First-principles data

ZnHg₂Te₃ (#119) by Stillinger-Weber (force field) (remark: without LO-TO splitting) => highest zone-center phonon frequency 258 cm⁻¹